Calculated properties

Al3Ti4N7 (P3m1), spin-orbit: if heavy; r2SCAN meta-GGA; logarithmic average phonon frequency ω_log in r2SCAN, including any spin-orbit correction 18.8 meV; defect-free London length λL calculated with r2SCAN, including the spin-orbit correction if any 100 nm; coherence length ξ of the defect-free superconductor from r2SCAN, with any correction for spin-orbit interaction 10 nm; superconducting gap variation across the Fermi surface (r2SCAN, SOC-corrected where applicable) 34 %; λ × mean-squared phonon energy from r2SCAN (SOC correction included, if any) 1111 meV²
orthorhombic Mo3SiC (Cmcm, orthorhombic); r2SCAN meta-GGA; ρ_calc 8.41 g/cm³; decomposition energy (negative if stable) 91 meV atom⁻¹; cohesion energy 6.03 eV atom⁻¹; electronic density of states at the Fermi level N(EF) 0.66 per eV per atom
triclinic Li4Al3Ge3Nb5O25 (P1, triclinic); r2SCAN meta-GGA; calculated band gap 2.25 eV
trigonal Fe5AlS8 (P3m1, trigonal); r2SCAN meta-GGA; net magnetic moment μ 0.00 μ_B/atom
trigonal K6Hf2TiTe6Cl3 (P-31m, trigonal); r²SCAN+rVV10; bulk modulus K 32 GPa
rhombohedral LiCuH2 (R-3m, rhombohedral); r2SCAN meta-GGA; modulus of rigidity (G) 22 GPa; Young's modulus (Y) 55 GPa
hexagonal AgCd3 (P63/mmc, hexagonal), (30-31) surface; r2SCAN meta-GGA; WF 4.17 eV
zeta-V2O5, species: Si; r²SCAN+U; driving force (−ΔE) for reaction with solid Si 6.85 eV per Si atom; first-stage gravimetric Si uptake capacity 5.4 %
trigonal Bi4GeSe7 (P-3m1, trigonal); r²SCAN with the gap of HSE06, with independent particles; extinction coefficient k of the film at 248 nm 2.62; 248 nm refractive index (RI) of the film 0.80
Ba3ScTe5 (P63/mcm); r²SCAN+rVV10; smallest principal plasma frequency ħω_p 0.17 eV; intermediate-to-maximum principal plasma frequency ratio 0.04; solar absorptance of a flat surface 67 %; luminous transmittance in daylight (10 nm film) 62 %; −ε1/ε2 at 633 nm 0.00; reflectance R at λ = 633 nm 24 %
monoclinic Lu4HfTi3O14 (Cc, monoclinic); r²SCAN+U; net magnetic moment μ 0.00 μ_B/atom
monoclinic Sc4ZrAu5 (C2/m, monoclinic), (40-1) surface; r2SCAN meta-GGA; E_surf 1.34 J/m^2
rhombohedral YWN3 (R3c, rhombohedral), (10-10) surface; r2SCAN meta-GGA; E_surf 1.64 J/m^2
rhombohedral Bi2GaAsTe6 (R-3, rhombohedral); r²SCAN+rVV10; mean atomic volume 33.8 A^3/atom
tetragonal Tl4BaTe3 (P4/ncc, tetragonal); r²SCAN+rVV10; net magnetic moment μ 0.00 μ_B/atom
monoclinic SnV6O8F6 (C2/m, monoclinic); r2SCAN meta-GGA (remark: the magnetic order is undecided); maximum on-site magnetic moment 1.52 μB; μ_0M_s 0.52 T; energy of the lowest non-ferromagnetic order relative to the ferromagnetic state 0.0 meV per magnetic atom
triclinic PtRh3O7 (P-1, triclinic); r2SCAN meta-GGA; bulk modulus K 224 GPa
orthorhombic WO3 (P212121, orthorhombic), (100) surface; r2SCAN meta-GGA (remark: perhaps lowered by a distortion); E_surf 0.65 J/m^2
orthorhombic ScTeI (Pmmn, orthorhombic); rev-vdW-DF2; ΔHf -1.25 eV atom⁻¹
Ta2WMo3 (Amm2); r2SCAN meta-GGA; mean atomic volume 16.3 A^3/atom
tetragonal Zn3Al2Ge3P8 (P-4, tetragonal), temperature: 300; HSE06 hybrid DFT; BTE-predicted c-direction phonon thermal conductivity κph at 300 K in HSE06 25.80 W/mK; κL enhancement of the isotopically pure crystal over natural abundance at 300 K in HSE06 6.0 %
PtVO4 (I41md), temperature: 300, grain: 50; Boltzmann equation in r²SCAN+U (remark: without scattering by spins); orientation-averaged phonon thermal conductivity at T = 300 K from r²SCAN+U Boltzmann transport calculations 26.17 W/mK; lattice thermal conductivity along the least conductive direction at 300 K (BTE, r2SCAN+U) 22.34 W/mK; κ_lat anisotropy ratio (max/min) at 300 K from BTE calculations using r2SCAN with a Hubbard U correction 1.51; κl,avg at T = 300 K and grain size d = 50 nm from r²SCAN+U 9.6 W/mK
rhombohedral La2GaAlO6 (R-3, rhombohedral); HSE06 hybrid DFT; calculated direct gap Eg^dir 5.84 eV; calculated band gap with SOC 5.75 eV
rhombohedral Pb2S3 (R-3m, rhombohedral); vdW-DF-cx; calculated band gap 0.00 eV